We ran WC on a (0 1 0)-oriented surface of monoclinic Y<sub>2</sub>RhSi<sub>2</sub> (C2/m, #12) (4.2 Å thin film) and found that its WF is 2.8 eV. When tetragonal RhSn<sub>2</sub> (I4/mcm, #140) is calculated with rev-vdW-DF2, the DOS near E<sub>F</sub> (about ±0.4 eV) is 0.391 states/eV per atom. When the point defect Ta<sub>V</sub> (site 2 of 3) in monoclinic Ba<sub>2</sub>V<sub>3</sub>O<sub>9</sub> (P2<sub>1</sub>, #4) (1 of 6 replaced) is calculated with PBEsol, the substitutional energy is -0.4 eV. We ran r2SCAN on a (0 1 0)-oriented surface of monoclinic MgCd<sub>2</sub>Te<sub>3</sub> (Cc, #9) (13.7 Å thin film) and found that its electron affinity is 3.6 eV. We ran PBEsol on a (0 0 1)-oriented surface of monoclinic NaO<sub>4</sub>I (C2/c, #15) (5.9 Å thin film) and found that its electron affinity is 5.9 eV. When the point defect Ni<sub>Ir</sub> (next to 3 Al and 6 Th) in trigonal ThIrAl (P31m, #157) (1 of 9 replaced) is calculated with mBEEF, the DOS near E<sub>F</sub> (about ±0.4 eV) is 0.622 states/eV per atom. We ran PBEsol on a (1 1 1)-oriented surface of cubic Cr (chromium) (Pm-3n, #223) (4.2 Å thin film) (remark: doubtful) and found that its WF is 3.8 eV. Experimentally, Cr (Im-3m) has a work function of 4.4 eV (Richardson-Dushman fit, thermionic emission). When the point defect Rh<sub>Hf</sub> in cubic hafnium(IV) nitride (1 of 12 replaced) is calculated with HSE06, the substitutional energy is 7.1 eV. When monoclinic MgCd<sub>5</sub>Te<sub>6</sub> (P2, #3) is calculated with r2SCAN, the a is 6.542 angstrom, the cell parameter along the b axis is 6.542 angstrom and the lattice parameter c is 10.34 angstrom. When a neutral In vacancy in Ta2Ru3In (P4/mmm) (24-atom cell, from the pure elements) is calculated with r2SCAN+SOC, the E<sub>f</sub> is 1.2 eV. When tetragonal ordered Sr<sub>0.5</sub>Ca<sub>2.5</sub>Mg<sub>2</sub> (P4/mmm, #123) is calculated with HSE06, the DOS near E<sub>F</sub> (about ±0.4 eV) is 0.774 states/eV per atom. We ran optB88-vdW on Ag substituting for Rh in Y3RhSi3 (P-1) (1 in 4) (remark: doubtful: it includes the strain energy of another functional's geometry) and found that its substitutional energy is 1.7 eV. When the neutral point defect V<sub>Au</sub> (next to 5 Au and 5 Mn) in tetragonal Mn<sub>2</sub>Au<sub>3</sub>Al (P4mm, #99) (supercell of 24 atoms) is calculated with LDA, the DOS near E<sub>F</sub> (about ±0.4 eV) is 0.659 states/eV per atom, the spin polarization near the Fermi level is -47.54 %, the net magnetic moment of the simulation cell (spin only) is 32 μB and the maximum atom-resolved spin moment is 3.832 μB. We ran rVV10 on monoclinic MgV<sub>2</sub>Cl<sub>6</sub> (C2/m, #12) (remark: not the ground state; doubtful) and found that its effective mass of electrons is 1.37 m_e. We ran HSE06 on a (10-10)-oriented surface of hexagonal YNb<sub>2</sub>B<sub>6</sub> (P6/mmm, #191) (18.8 Å thin film) and found that its computed bandgap is 0.0 eV. We ran HSE06 on a (1 1 0)-oriented surface of tetragonal HfTa<sub>3</sub>WC<sub>5</sub> (I4mm, #107) (6.7 Å thin film) and found that its computed bandgap is 0.0 eV.